TiSnS2Se2 in Cm, sheet, 3 layers by PBE+D3(BJ) => mean NN distance 2.505 Å, thickness d from the bottommost to the topmost atom 14.83 Å, mean layer spacing 5.904 Å
ZrWTe<sub>8</sub>(100) slab in P422, film thickness 19.4 Å by PBEsol => mean NN distance 2.841 Å, film thickness t from the outermost nuclear positions 17.18 Å, shortest interatomic distance 2.811 Å
TaWSi<sub>4</sub>, (010) slab, ~8 Å thick ({001} of the parent tetragonal lattice), outermost Si replaced by As by PBEsol => mean NN distance 2.606 Å, thickness d from the bottommost to the topmost atom 6.849 Å, distance from a substituent to the closest unsubstituted atom of the slab 2.646 Å
GaAl3Sb4 in R3m, (11-20) surface, 11.0 Å film by PBE => mean NN distance 2.682 Å, film thickness t from the outermost nuclear positions 9.346 Å, shortest interatomic distance 2.659 Å
GaAl2As2P in P3m1, (11-20) surface, 5.9 Å film by r2SCAN => mean NN distance 2.387 Å, film thickness t from the outermost nuclear positions 4.491 Å, shortest interatomic distance 2.316 Å
L12 Ni<sub>3</sub>Fe(111) slab, film thickness 8.1 Å by PBEsol => mean NN distance 2.413 Å, film thickness t from the outermost nuclear positions 5.974 Å, shortest interatomic distance 2.391 Å
Mn<sub>2</sub>P<sub>2</sub>Se<sub>5</sub>S, two-dimensional (2D) nanosheet by PBEsol (remark: not the ground state) => mean NN distance 2.244 Å, thickness d from the bottommost to the topmost atom 3.354 Å, unit-cell parameter a 6.164 Å, unit-cell parameter b 10.72 Å, avg. NN distance (Se) 2.215 Å, avg. NN distance (S) 2.055 Å
W2Mo in P-3m1, (10-10) surface, 3.9 Å film by PBEsol => mean NN distance 2.464 Å, film thickness t from the outermost nuclear positions 2.232 Å, shortest interatomic distance 2.358 Å
InAlPSb in R3m, (11-20) surface, 4.2 Å film by PBEsol => mean NN distance 2.455 Å, film thickness t from the outermost nuclear positions 3.225 Å, shortest interatomic distance 2.303 Å
ScSbTe3 in P2/m, sheet, 1 layer by PBE+D3(BJ) => mean NN distance 2.913 Å, thickness d from the bottommost to the topmost atom 7.245 Å, unit-cell parameter a 4.145 Å, unit-cell parameter b 7.237 Å
alpha-cristobalite SiO<sub>2</sub>(100) slab in P4<sub>1</sub>2<sub>1</sub>2, film thickness 7.6 Å by r2SCAN => mean NN distance 1.615 Å, film thickness t from the outermost nuclear positions 4.541 Å, shortest interatomic distance 1.609 Å
FeAsS(001) slab in P2<sub>1</sub>/c, film thickness 7.8 Å by LDA (remark: doubtful) => mean NN distance 2.156 Å, film thickness t from the outermost nuclear positions 6.024 Å, shortest interatomic distance 2.082 Å